First-principles data

Formula, Space group, System, Method, Remark, Largest local magnetic moment (spin contribution) [Bohr magnetons], Longitudinal stress in uniaxial tension (+) or compression (−) [GPa]
CaCo2O6, P-31m, [11-20] axis strained uniaxially by +0.75%, HSE12s, "doubtful: the run may have ended in a false, metastable or unconverged electronic or spin state", 0.774, -4.394